PBEsol gives TiW2C2 in Immm a N(E) within ~0.2 eV of E$_F$ of 0.407 states/eV per atom, an arithmetic mean of the Voigt and Reuss shear moduli of 155.4 GPa, a Hill-averaged Young's modulus of 391.4 GPa, a Hill-averaged Poisson ratio of 0.259, a longitudinal acoustic velocity (polycrystalline average) of 6.147 km/s and a transverse wave speed c$_T$ in a polycrystalline solid of 3.505 km/s. PBEsol predicts that cubic CaMgAgEu in No. 216 (remark: not the ground state) has a N(E) within ~0.2 eV of E$_F$ of 1.359 states/eV per atom, a mean Fermi velocity ⟨v$_F$⟩ of 2.765 10⁵ m/s, a spin polarization around the Fermi energy of 38.62 %, an arithmetic mean of the Voigt and Reuss shear moduli of 14.95 GPa, a Hill-averaged Young's modulus of 38.88 GPa and a c$_{11}$ of 42.80 GPa. optB86b-vdW gives monoclinic MoRh in No. 11 a N(E) within ~0.2 eV of E$_F$ of 0.788 states/eV per atom and a mean Fermi velocity ⟨v$_F$⟩ of 5.020 10⁵ m/s. HSEsol predicts that LaPd2Pt2Ag in Imm2 has a N(E) within ~0.2 eV of E$_F$ of 0.568 states/eV per atom. LDA gives trigonal Ga$_2$Al$_2$N$_3$P in No. 156 (ε$_{biax}$ = +0.8% in the (0001) plane) a N(E) within ~0.2 eV of E$_F$ of 0.047 states/eV per atom, an elastic strain energy of 1.570 meV/atom and a mean in-plane stress (negative in compression) of 2.474 GPa. HISS+SOC predicts that hexagonal Cu$_7$Al in No. 187 (remark: doubtful) has a N(E) within ~0.2 eV of E$_F$ of 0.149 states/eV per atom. vdW-DF3-opt2 predicts that tetragonal TiNbWAl in No. 99 has a N(E) within ~0.2 eV of E$_F$ of 0.561 states/eV per atom and a mean Fermi velocity ⟨v$_F$⟩ of 2.765 10⁵ m/s. optB88-vdW predicts that orthorhombic TiMo$_2$Ru in No. 71 (lattice fixed to that of TiV$_2$Ru) has a N(E) within ~0.2 eV of E$_F$ of 0.634 states/eV per atom and a mean Fermi velocity ⟨v$_F$⟩ of 6.004 10⁵ m/s. HSEsol gives cubic YPd$_2$Sn in No. 225 (under 2.5 GPa) a N(E) within ~0.2 eV of E$_F$ of 0.395 states/eV per atom and a mean Fermi velocity ⟨v$_F$⟩ of 6.317 10⁵ m/s. HSEsol gives VNbP2 in P-3m1 a N(E) within ~0.2 eV of E$_F$ of 0.364 states/eV per atom and a mean Fermi velocity ⟨v$_F$⟩ of 3.337 10⁵ m/s. LDA predicts that orthorhombic BaRhO$_2$ in No. 63 has a N(E) within ~0.2 eV of E$_F$ of 0.479 states/eV per atom. WC gives tetragonal Ti$_5$Ni$_3$ in No. 123 a N(E) within ~0.2 eV of E$_F$ of 1.095 states/eV per atom. r²SCAN gives orthorhombic BaSrPdAg in No. 38 (ε$_{biax}$ = +2% in the (001) plane) a N(E) within ~0.2 eV of E$_F$ of 0.511 states/eV per atom, a mean Fermi velocity ⟨v$_F$⟩ of 4.878 10⁵ m/s, an elastic strain energy of 3.799 meV/atom and a mean in-plane stress (negative in compression) of 0.949 GPa. LDA predicts that monoclinic La$_2$Y$_2$PSbBi$_2$ in No. 10 (+2.4% (100) biaxial strain, out-of-plane dimension fixed) has a N(E) within ~0.2 eV of E$_F$ of 0.166 states/eV per atom, an elastic strain energy of 15.12 meV/atom and a mean in-plane stress (negative in compression) of 3.279 GPa. HSE06 predicts that hexagonal Zr$_4$RuAlC$_2$ in No. 187 has a N(E) within ~0.2 eV of E$_F$ of 0.492 states/eV per atom. MN12-SX predicts that C15 TaCr$_2$ (+2% [111] uniaxial strain) has a N(E) within ~0.2 eV of E$_F$ of 0.481 states/eV per atom. HSE06 gives monoclinic WOBr$_3$ in No. 12 (-2% [100] uniaxial strain) a N(E) within ~0.2 eV of E$_F$ of 0.439 states/eV per atom. r²SCAN-L gives In4GeS3 in I4/mmm (+2% uniaxial strain along [100]) a N(E) within ~0.2 eV of E$_F$ of 0.259 states/eV per atom. PBEsol predicts that orthorhombic W$_2$Nb in No. 63 has a N(E) within ~0.2 eV of E$_F$ of 0.413 states/eV per atom. LDA predicts that tetragonal RuAuSn$_4$ in No. 123 has a N(E) within ~0.2 eV of E$_F$ of 0.455 states/eV per atom. LDA predicts that rhombohedral InSbNAs in No. 160 has a N(E) within ~0.2 eV of E$_F$ of 0.333 states/eV per atom. MS2 predicts that TiCdGa2 in P4/mmm has a N(E) within ~0.2 eV of E$_F$ of 0.361 states/eV per atom and a mean Fermi velocity ⟨v$_F$⟩ of 5.937 10⁵ m/s. r²SCAN+rVV10 gives monoclinic Ta$_5$Cr in No. 12 (+2% [001] uniaxial strain, lateral dimensions fixed) a N(E) within ~0.2 eV of E$_F$ of 1.143 states/eV per atom, an elastic strain energy of 5.917 meV/atom and a uniaxial stress (tension positive) of 5.477 GPa. r²SCAN+D3(BJ) gives B19 NbPt (+1.6% [001] uniaxial strain, lateral dimensions fixed) a N(E) within ~0.2 eV of E$_F$ of 0.830 states/eV per atom, a mean Fermi velocity ⟨v$_F$⟩ of 4.188 10⁵ m/s, an elastic strain energy of 5.261 meV/atom and a uniaxial stress (tension positive) of 6.415 GPa.